Computed values

Calculations on CaRhAs (space group P-62m) with DFT-r2SCAN yield a colour CIELAB (L*) of 70, a colour CIELAB (a*) of 4, a colour CIELAB (b*) of 5 and a colour CIELAB (C*) of 6.

With DFT-r2SCAN, we obtain for Ca6MgNi (space group R-3m) a colour CIELAB (L*) of 87, a colour CIELAB (a*) of 2, a colour CIELAB (b*) of 6 and a colour CIELAB (C*) of 6.

Calculations on Sr2Cu3Zn (space group Fmmm) with DFT-r2SCAN yield a colour CIELAB (L*) of 82, a colour CIELAB (a*) of -2, a colour CIELAB (b*) of 8 and a colour CIELAB (C*) of 8.

Calculations on LaRuZn4 (space group Cmmm) with DFT-r2SCAN yield a colour CIELAB (L*) of 76, a colour CIELAB (a*) of -2, a colour CIELAB (b*) of -2 and a colour CIELAB (C*) of 3.